Formula & Symmetry & Case & Functional & Remark & Result \\
\hline
Pt5Ni3 & P4/mmm & no spin & vdW-DF2 & - & DOS within ~0.4 eV of E_F 1.685 states/eV per atom \\
trigonal Hf4PbSe8Te2 & P3m1 & - & r²SCAN+rVV10 & - & DOS within ~0.4 eV of E_F 0.128 states/eV per atom \\
orthorhombic Ta3CoAu2Zn6 & Cmmm & - & PBEsol+SOC & not the ground state & DOS within ~0.4 eV of E_F 0.571 states/eV per atom; highest spin moment of any atom 1.203 Bohr magnetons; largest orbital moment magnitude on any atom 0.095 Bohr magnetons \\
trigonal ZrNbCAs & P-3m1 & - & DFT-LDA & - & DOS within ~0.4 eV of E_F 0.377 states/eV per atom \\